* monoclinic Ga2O3, Mg interstitial defect (Mg_{i}): DFT-r2SCAN Bader charge on Mg for defect charge state q = +2 1.74 e
* gaseous Si(OH), name: hydroxosilicon: ωB97M-V without VV10//ωB97X-D3(BJ) (remark: not checked against measurements) rotationally averaged electronic polarisability in the static limit 6.38 Å^3
* the gas-phase abstraction GaF3 + CH3 → GaF2 + CH3F: transition-state theory with Eckart tunneling on PW6B95-D3(BJ)//ωB97X-D3(BJ) log₁₀ of the rate coefficient in cm³ molecule⁻¹ s⁻¹ at 100 °C in the high-pressure limit -24.4, log₁₀ of the rate coefficient in cm³ molecule⁻¹ s⁻¹ at 200 °C in the high-pressure limit -21.8, log₁₀ of the rate coefficient in cm³ molecule⁻¹ s⁻¹ at 300 °C in the high-pressure limit -20.0, log₁₀ of the rate coefficient in cm³ molecule⁻¹ s⁻¹ at 400 °C in the high-pressure limit -18.8
* a-In–Ga–Zn–O with cation ratio In:Ga:Zn = 4:2:3, O atom (bonded to 2 In, 1 Ga and 1 Zn; 2.54 Å from the defect) at an O vacancy holding one H (charge -1; as H on metal; the missing O was bonded to 1 In, 1 Ga and 2 Zn; nearest metals Zn at 1.6 Å, In at 2.0 Å, In at 2.2 Å, Zn at 2.3 Å and Ga at 3.0 Å): LAK on r2SCAN geometries (remark: such values missed their lab check; a learned potential made the glass; it may ionize in a larger cell; metals trap two of the electrons, and in HSE06 such forms are almost never as stable as charge +1) ¹⁷O C_Q 2.37 MHz
* low-density a-InGaZnO4 (ρ = 5.53 g/cm³), O atom (bonded to 1 In, 1 Ga and 2 Zn; 3.98 Å from the defect) at interstitial H (charge +1; as a hydroxyl; nearest metals Zn at 2.3 Å, Ga at 2.4 Å, Zn at 2.8 Å, Zn at 2.9 Å and Zn at 3.1 Å): DFT-r2SCAN (remark: such values missed their lab check; a learned potential made the glass; the sign means little, as η is near 1) ¹⁷O C_Q -2.52 MHz, quadrupolar asymmetry parameter ηQ 0.90
* clean (110) facet of W, reaction HfCp(NMe2)3 → Hf(C5H5)(NMe2)2* + NMe2* (HfCp(NMe2)3 = (cyclopentadienyl)tris(dimethylamido)hafnium) at a full inhibitor layer of butanethiol (bound by BuSH → C4H9* + S* + ½ H2; 2.7 per nm²), A = 1.48 nm² per cell: optB88-vdW//r2SCAN+rVV10 (remark: not checked against measurements; the inhibitors move aside, over an unknown barrier) energy change of reaction from isolated reactants to adsorbed products 0.18 eV
* F dopant at the O site of amorphous In-Ga-O with cation ratio In:Ga = 1:5, at the oxygen site whose three bonds to gallium measured 1.84, 1.84 and 1.92 Å before defect formation: HISS (remark: a learned potential made the glass; not checked against measurements; one site in one model) transition level (+1/−1) below Ec 0.08 eV
* clean Al(110) surface after uptake of 2.2 I atoms/nm², reaction I(g) → I(surface), surface area of 0.90 nm² per cell: rev-vdW-DF2//r2SCAN+rVV10 (remark: r2SCAN+rVV10 missed its lab check) average reaction energy from zero to this coverage -2.73 eV
* shorted metal-ferroelectric-metal structure of Pca2_1 Hf0.5Zr0.5O2(001) with Ir(110) as top and bottom electrodes, 8 cation planes thick, ordered alloy, fcc Ir strained to fit the film, abrupt single-domain model, polarization counted from cubic fluorite, polarized from bottom to top, with one O vacancy in the outermost layer at the bottom interface, one per 79 Å², neutral cell: PBEsol with a finer k-mesh on r2SCAN+rVV10 geometries (remark: not checked against measurements) defect formation energy of the vacancy (chemical potential from O2 at 0 K, no correction applied) 3.16 eV
* Ir_4 cluster on monolayer MoS2, lowest-energy geometry found, no chemical reaction with the support: DFT-PBEsol (remark: the same calculation in r2SCAN+rVV10 missed its lab check) island binding energy per atom with respect to well-separated adatoms (> 0 if bound) 1.28 eV, formation energy per atom relative to the bulk metal 3.01 eV, binding energy per atom relative to free atoms (positive = bound) 5.36 eV
* Mo(NH2)(PF3)3 on β-Mo2N(001) with both Mo and N atoms in the terminating layer: RPBE//rev-vdW-DF2 (remark: the same calculation in rev-vdW-DF2 missed its lab check) formation energy referenced to solid Mo and gas-phase HF, PH3, NH3 and H2 -5.16 eV
* gaseous Fe(dmap)3, dmap: 1-dimethylamino-2-propoxo: PBE0-D3(BJ) energy of the quartet relative to the sextet 61.6 kJ/mol